monoclinic TiCu2F8 [C2/m] by r2SCAN+U => mean Bader atomic volume of copper 9.1 Å³, mean Bader atomic volume of titanium 6.5 Å³, mean Bader atomic volume of fluorine 13.2 Å³
Ba3Fe2GaO9 [P-3m1] by r2SCAN+U => ε″ (interband, 3 eV) 7.7, ε″ (interband, 5 eV) 0.84
hexagonal Ga2IrMg6 [P-62m] by DFT (r2SCAN) => ratio of absorption cross-section to particle volume for a small sphere suspended in water at wavelengths of 400 to 700 nm 14 μm²/μm³, ratio of absorption cross-section to particle volume for a small sphere suspended in water at wavelengths of 700 to 1350 nm 3.3 μm²/μm³
La12GaSi5 [Immm] by DFT (r2SCAN) => electron occupation of the 4p subshell per gallium atom 2.3, mean energy of the filled gallium 4p states measured from the Fermi level -1.00 eV, electron occupation of the 3p subshell per silicon atom 2.8, mean energy of the filled silicon 3p states measured from the Fermi level -2.13 eV